formula; space group; functional; phonon-limited electron mean free path at 300 K [nm]; phonon-limited electrical resistivity at 300 K [μΩ·cm]
orthorhombic Fe₅Ir₃; Cmmm; phonons alone in PBEsol, with the spins held in order, at 300 K; 5.1; 25.12
L12 MnZn3; Pm-3m; phonons alone in PBEsol, with the spins held in order, at 300 K; 11.4; 15.93